Computed values

Ca4NAsTe [Cmcm, No. 63] by r2SCAN -> enthalpy of formation -1.47 eV/atom
Ti-Rh compound Ti5Rh [P4/mmm, No. 123] by WC -> computed energy band gap 0.00 eV
ordered LiBa0.5Ca0.5Sb [P-3m1, No. 164] by MS0 -> enthalpy of formation -1.01 eV/atom
magnesium zinc sulfide (MgZn2S3) [P3m1, No. 156], biaxially strained by +1% in the (0001) plane by r2SCAN -> computed energy band gap 2.85 eV
Zn2Cd2OTe3 [C2] by HSE06 (remark: without LO-TO splitting) -> maximum zone-center phonon frequency (no LO-TO splitting) 444 cm^-1
PbSn [R-3m], -1% uniaxial strain along [1-100] by PBEsol -> computed energy band gap 0.00 eV
TaV2Mo5 [I4/mmm] by r2SCAN -> crystal density 10.35 g/cc, average nearest-neighbour interatomic distance 2.708 angstrom, a-axis lattice constant 6.249 angstrom, cell length c 6.264 angstrom, average V-site bond length (8 nearest neighbors) 2.708 angstrom
monostrontium ruthenate [I4/mcm, No. 140] by PBEsol (remark: without LO-TO splitting) -> maximum zone-center phonon frequency (no LO-TO splitting) 670 cm^-1
potassium lanthanum tin oxide (KLaSn2O6) [Imm2, No. 44] by LDA -> computed energy band gap 1.90 eV
ordered Sr0.5Ca0.5Al2O4 [Pm, No. 6] by PBEsol -> bulk modulus 156 GPa
zirconium titanium tin silicide (Zr3Ti3Sn2Si) [P-62m, No. 189] by r2SCAN -> enthalpy of formation -0.69 eV/atom
Ti-Nb-Cr compound TiNbCr4 [F-43m, No. 216] by HSE06 -> lowest q = 0 optical phonon frequency ν_opt (minus sign if imaginary) 218.0 cm^-1
4H-zinc monosulfide, biaxially strained by +2.4% in the (0001) plane by PBEsol -> a-axis lattice constant 3.877 angstrom, cell length c 12.21 angstrom, crystal density 4.070 g/cc, average nearest-neighbour interatomic distance 2.330 angstrom, shortest S nearest-neighbour distance 2.327 angstrom, first-shell S bond distance (max.) 2.354 angstrom [experiment: unstrained ZnS (4H, P63mc): a = 3.814, c = 12.46 Å; unstrained ZnS (phase not stated): density 4.079 g/cm³ (300 K)]
Y-La-Ni-Ga compound YLaNi4Ga2 [P-6m2, No. 187] by HSE06 -> computed energy band gap 0.00 eV
ordered Ga0.6In0.4As0.8Sb0.2 [Imm2, No. 44] by r2SCAN (remark: doubtful: the gap is so narrow that the bands may be crossed or inverted) -> computed energy band gap 0.03 eV
HfZr3C4 [Pm-3m] by PET-OMAD-S (machine-learned potential) -> bulk modulus 226 GPa